Calculated properties

With transition-state theory on r2SCAN+rVV10, we obtain for tetrakis(dimethylamido)hafnium adsorbed on a full inhibitor layer of butylphosphonic acid (bound by BuPO3H2 + OH* → PC4H10O3* + H2O; 0.7 per nm²) on SiOCH model surface of methylated a-SiO2 (2.8 Si-CH3/nm², 1.4 OH/nm²) (slab cell with a surface area of 1.45 nm²) (remark: not checked against measurements; one patch of a glass that a learned potential made; the slab may have a lower form; with estimated vibrations) an Arrhenius activation energy for molecular desorption (250 °C) of 0.67 eV, a log10 of the pre-exponential for desorption of the adsorbed molecule without reaction, in s⁻¹, at 250 °C of 19.1, a log10 of the molecular desorption rate constant in s⁻¹ at 150 °C of 11.1 and a log10 of the molecular desorption rate constant in s⁻¹ at 250 °C of 12.6.
With transition-state theory on optB88-vdW//r2SCAN+rVV10, we obtain for HfCl4 adsorbed on a full inhibitor layer of methanesulfonic acid (bound by MeSO3H + NH2* → CH3SO3* + NH3; 3.4 per nm²) on non-crystalline Si3N4 with 4.3 surface NH2 and 4.3 surface NH per square nanometer (slab cell with a surface area of 1.16 nm²) (remark: not checked against measurements; one patch of a glass that a learned potential made; the slab has a lower form; with estimated vibrations) an Arrhenius activation energy for molecular desorption (250 °C) of 1.40 eV, a log10 of the molecular desorption rate constant in s⁻¹ at 150 °C of 1.1, a log10 of the molecular desorption rate constant in s⁻¹ at 250 °C of 4.3 and a log10 of the molecular desorption rate constant in s⁻¹ at 350 °C of 6.4.
With transition-state theory on rev-vdW-DF2//r2SCAN+rVV10, we obtain for bis(acetylacetonato)dicarbonylruthenium adsorbed on a full inhibitor layer of aniline (bound by aniline → C6H6N* + ½ H2; 1.9 per nm²), less one molecule per cell, on bare Ru(0001) (1.57 nm² cell) (remark: not checked against measurements; with estimated vibrations) an Arrhenius activation energy for molecular desorption (250 °C) of 2.61 eV, a log10 of the molecular desorption rate constant in s⁻¹ at 150 °C of -10.7, a log10 of the molecular desorption rate constant in s⁻¹ at 250 °C of -4.7 and a log10 of the molecular desorption rate constant in s⁻¹ at 350 °C of -0.7.